DFT results

[PW91] face-centered cubic nickel: magnetic moment per atom = 0.61 μ_B/atom [measured: saturation moment per atom = 0.61 μB (fcc)]
[MACE-MPA-0 (machine-learned potential)] MnFeSi4 in I422: bulk modulus = 139 GPa
[PBEsol] TaVSe5 in I4mm: V/N = 36.2 Å3/atom
[PET-OMAD-S (machine-learned potential)] VSi in Cmmm, on the lattice of TiSi: lowest q = 0 optical phonon frequency ν_opt (minus sign if imaginary) = 129.1 cm⁻¹
[HSE06] La2TiGaO6 in P4/mmm, at 20 GPa: magnetic moment per atom = 0.09 μ_B/atom
[MEAM (force field)] L11 PtCu in R-3m, +2% uniaxial strain along [0001], other dimensions held: strain energy per atom = 3.486 meV atom⁻¹, applied uniaxial stress (σ > 0 for tension) = 3.930 GPa
[LAK] ZrTiN2 in Cm (remark: doubtful: it includes the strain energy of another functional's geometry): relative energy E_rel (reference: C2/m ordering) = 4.563 meV atom⁻¹
[SCAN] SnCuSi2O6 in C2/c: maximum site-projected spin moment = 0.715 μB
[PBE] Ag3VO4 in C2/c, -1.5% biaxial strain in the (001) plane: reciprocal of the direction-averaged inverse hole effective mass = 1.248 m_e, strain energy per atom = 1.222 meV atom⁻¹, direction-averaged in-plane stress σip (positive for tension) = -0.872 GPa
[PBEsol] Ge4SnSeTe4 in R3m: formation energy = -0.16 eV atom⁻¹
[TPSS] B1 indium mononitride: calculated electronic band gap = 0.00 eV [measured: InN (phase not stated): band gap = 0.7 eV (typical value)]
[PBEsol] W4Re in R-3m: average DOS within approximately ±0.2 eV of the Fermi level = 0.656 states/eV per atom
[r2SCAN] CaPd2P2 in I4/mmm (remark: doubtful: it includes the strain energy of another functional's geometry): formation energy = -0.91 eV atom⁻¹
[LDA] Mo2NiCo in P3m1, on the lattice of Mo2RuCo: magnetic moment per atom = 0.21 μ_B/atom
[PET-MAD-S 1.6 (machine-learned potential)] BaSrF2Cl2 in Imma, -1% uniaxial strain along [010]: V/N = 21.7 Å3/atom
[PBE] CaCdCl4, sheet, +1.5% uniaxial strain in its plane, at right angles to a shortest lattice vector: in-plane lateral strain = -0.391 %